| Compound | Symmetry | Case | Functional | Remark | Result |
|---|---|---|---|---|---|
| tetragonal Mo2Cr | #139 | (1 1 0) surface plane, t_film = 10.9 Å | DFT (PBEsol) | doubtful | WF 4.3 eV |
| Ge-I | - | (0 0 1) surface plane, H-capped slab of thickness 5.7 Å | PBE0@PBE | - | ionization energy 5.8 eV |
| monoclinic ordered ScZnIn0.5Ga0.5O4 | #8 | - | r2SCAN meta-GGA | - | conduction-band effective mass 0.29 m_0 |
| trigonal Ga2Al2N3As | #156 | Ga(Al)^{×} (4-fold site), pure-element reservoirs, 32-atom supercell | DFT (PBE) | doubtful | ΔE_f 1.6 eV |
| triclinic Pd5Pt3Se8 | #1 | - | PET-OMat-S (machine-learned potential) | - | bulk modulus 104 GPa |
| HfZr5Au2Ag | Fmm2 | (100) surface, 9.2 Å film | DFT (PBEsol) | - | D(E) averaged from about 0.2 eV below to about 0.2 eV above E_F 1.194 states/eV per atom |
| tetragonal Li2S | #139 | at a (001) biaxial strain of -1% | DFT (PBEsol) | - | a 3.959 Å; lattice parameter c 5.740 Å |
| β-GaS | P63/mmc | sheet, 2 layers | DFT-LDA | - | CBM depth below vacuum 4.2 eV |